Calculated properties

BiNa<sub>3</sub>Sb<sub>2</sub>Sr<sub>3</sub> (P-62m), (10-10) slab, 14.2 Å thick
functional: MS1
electron affinity χ: 2.1 eV

AgAsO<sub>2</sub> (C2)
functional: r²SCAN
VRH shear modulus G: 17.00 GPa
isotropic Young's modulus in the Voigt–Reuss–Hill (VRH) scheme: 45.75 GPa
Poisson's ratio (Hill): 0.346
shear sound speed (polycrystalline): 1.781 km/s
Θ<sub>D</sub> (elastic): 233.4 K